First-principles data

Zn2SnO4 in P4122, interstitial W; G0W0@r2SCAN + r2SCAN relaxation energies (remark: a lower state may be missing; the guest may have taken a host atom's site; spin-orbit coupling matters here, and is left out; less sure for a partly filled d or f shell; an unsure finite-size correction; the host's gap may be too narrow; not converged with the cell's size; not checked against measurements); (+6/+5) defect level above the top of the valence band 1.06 eV
substitutional fluorine impurity (F_O) in an amorphous oxide of Ga and Zn in the atomic ratio 1:5, at an O site originally bonded to Zn at 1.96 Å, Zn at 2.00 Å, Zn at 2.02 Å, Zn at 2.03 Å; HSE06 (remark: a learned potential made the glass; not checked against measurements; one site in one model); Fermi level, counted upwards from the conduction band minimum, at which the ion takes two electrons and parts into a neutral O vacancy and a distant ion (charge +1) 0.22 eV
adsorbate-free W(110), reaction Co(C5H5)(CO)* → Co(C5H5)* + CO* (further dissociation; following CoCp(CO)2 → Co(C5H5)(CO)* + CO*; the grafted Co is bonded to four W of the surface), 1.13 nm² cell; RPBE//r2SCAN+rVV10 (remark: not checked against measurements; its electronic state is in doubt); activation energy 0.44 eV
hydroxyl-covered (0001) face of alpha-Al2O3 with 15.3 bridged OH groups/nm², band of the symmetric Si-C stretch of CH3 bonded to Si (one mode per cell) at the reacting site before the step O-H* + O-SiMe2(NMe2)* → (O)2SiMe2* + HNMe2 (earlier: SiMe2(NMe2)2 binds at O-H and loses NMe2 as HNMe2), 1.4 nm² cell; rev-vdW-DF2 (remark: not checked against measurements); infrared intensity I⊥ (per cell, field perpendicular to the surface plane) 0.0 km/mol
transition state of the gas-phase oxidative addition Cu(acac) + N2H4 → Cu(acac)(NH2)2, singlet path; acac: acetylacetonate; ωB97X-D3(BJ) (remark: spin-contaminated); nitrogen–nitrogen separation in the breaking bond 1.91 Å; breaking N···N Mayer bond order 0.61; transition-state Cu-N separation for the shorter forming bond 1.92 Å; MBO of the shorter forming Cu···N bond at the TS 0.61; interatomic distance of the longer forming Cu-N bond 1.93 Å; Mayer bond order for the longer incipient Cu-N bond 0.60
β-Si3N4(0001) with 6.0 NH2 and 6.0 NH per nm², band of the rock of CH3 bonded to N (the 2nd highest in wavenumber of 3 such; 2 modes per cell) at the reacting site before the step N-Hf(NH2)(NMe2)2* + NH3 → N-Hf(NH2)2(NMe2)* + HNMe2 (earlier: Hf(NMe2)4 binds at N-H and loses NMe2 as HNMe2, then NH3 replaces the grafted group's NMe2 with NH2, releasing HNMe2), 1.5 nm² cell; PBEsol (remark: such values missed their lab check in r2SCAN+rVV10); harmonic band position averaged over modes with intensities as weights 1101 cm^-1
Al7BN8 in Cm, W on B's site, an ordered alloy; r2SCAN with HSE06 band edges (remark: spin-orbit coupling matters here, and is left out; less sure for a partly filled d or f shell; the host's gap may be too narrow); (+2/+1) defect level above the top of the valence band 2.07 eV; (+2/+1) defect level below the bottom of the conduction band 3.02 eV; (+1/0) defect level above the top of the valence band 3.76 eV; (+1/0) defect level below the bottom of the conduction band 1.33 eV; (0/-1) defect level above the top of the valence band 4.26 eV; (0/-1) defect level below the bottom of the conduction band 0.82 eV
the reaction MoHCp2Cl* → MoCp2Cl* + H* on Mo(110); RPBE//rev-vdW-DF2 (remark: an adsorbate's ring lies on the surface, and has nearly left its metal); activation energy from the adsorbed reactant 0.23 eV
short-circuited Ru(0001)/ZrO2(111)/Ru(0001) capacitor with a polar Pca2_1 film, 6 cation planes thick, hcp Ru strained to fit the film, abrupt single-domain model, polarization counted from cubic fluorite, with 1 O added for each outermost cation at its top interface, polarized away from the top interface; PBEsol with a finer k-mesh on r2SCAN+rVV10 geometries (remark: not checked against measurements; includes any change in the interface's reconstruction); excess-oxygen formation energy at the initially stoichiometric interface (uncorrected, chemical potential set by O2 at 0 K) -2.27 eV per O added
a shorted capacitor of polar (Pca21) Hf0.5Zr0.5O2 (111) between Ru(0001) electrodes, 6 cation planes thick, ordered alloy, hcp Ru strained to fit the film, abrupt single-domain model, polarization counted from cubic fluorite, polarized from bottom to top, with one added O atom just above cation plane 4 from the bottom (by its place in the cubic fluorite), one per 45 Å², neutral cell; r2SCAN+rVV10 (remark: not checked against measurements; the added atom left the layer that it was put in); energy to add one O relative to O2 at 0 K, uncorrected -3.34 eV; number of electrons donated by the defect to the bottom electrode's own atoms (Bader analysis) -0.03; number of electrons donated by the defect to the top electrode's own atoms (Bader analysis) -0.82; Bader charge of the added O -1.16 e
a-In-Ga-O (cation ratio In:Ga = 1:1), O atom (bonded to 1 In and 2 Ga; 3.92 Å from the defect) at interstitial H (charge -1; as a hydroxyl; nearest metals Ga at 2.3 Å, Ga at 2.5 Å, In at 2.6 Å, Ga at 2.6 Å and In at 2.9 Å); r2SCAN (remark: such values missed their lab check; a learned potential made the glass; metals trap two of the electrons, and in HSE06 such forms are almost never as stable as charge +1; includes a lasting rearrangement of the glass); nuclear quadrupole coupling constant C_Q of ¹⁷O 2.97 MHz; EFG asymmetry parameter η 0.56
surface reaction Rh(cyclo[CCHCHCHCH])(CO)2_ads → Rh(CO)2_ads + cyclo[CCHCHCHCH]_ads on Rh(100); harmonic transition-state theory on optB88-vdW//rev-vdW-DF2 (remark: the same calculation in rev-vdW-DF2 missed its lab check on barriers; an adsorbate's ring lies on the surface, and has nearly left its metal); 200 °C forward rate constant, log10(k/s⁻¹) 5.8; 300 °C forward rate constant, log10(k/s⁻¹) 6.9; 400 °C forward rate constant, log10(k/s⁻¹) 7.8